Cu₂Ni₂Ru in C2/m ((100) plane strained biaxially by -1.5%) was studied in PBEsol, where its average DOS within approximately ±0.2 eV of the Fermi level equals 1.136 states/eV per atom, its spin polarization P close to the Fermi level equals -20.14 %, its largest local spin magnetic moment μ_spin equals 0.915 μ_B, its E(ε) − E(0) equals 4.385 meV/atom and its average in-plane normal stress (+ tensile, − compressive) equals -4.081 GPa.
Within PBEsol, Cd₂PI in P3m1 (under uniaxial strain of +2% in the [112̄0] direction) (remark: without LO-TO splitting) is found to have a highest optical phonon frequency at Γ of 300 cm-1.